Calculated properties

## intermetallic SrAg2Al2 (I4/mmm, No. 139)
revPBE results
remark: without LO-TO splitting
maximum zone-center phonon frequency (no LO-TO splitting): 305 cm^-1

## barium titanium tin oxide Ba3Ti2SnO9 (Cmm2, No. 35), -1.2% uniaxial deformation along [010]
SevenNet-l3i5 (machine-learned potential) results
strain energy: 1.485 meV/atom
σ_uniaxial (tensile > 0): -2.870 GPa